DFT results

HSE06 run on Ga3O4F (Pnnm, No. 58) finished: calculated band gap = 4.81 eV
G0W0 with spin-orbit coupling run on NbO2 (P21/c, No. 14) finished: calculated band gap = 1.23 eV; vs expt.: NbO2 (I41/a): band gap = 0.88 eV
r2SCAN+rVV10 run on Be2Se3 (Cm, No. 8), treated as non-magnetic finished: calculated band gap = 0.36 eV
HSE06 run on Be4ZrN4 (C2/c, No. 15) finished: calculated band gap = 3.60 eV
HSE06 run on In4SiTe3Se (Pa-3, No. 205) finished: calculated band gap = 1.55 eV
HSE06 run on CdZn2Sn3N6 (P31m, No. 157) finished: calculated band gap = 1.36 eV
HSE06 run on NbPtAl (P63/mmc, No. 194) finished: calculated band gap = 0.00 eV
r2SCAN run on MgMn3Au2Te12 (P2/m, No. 10) finished: calculated band gap = 0.00 eV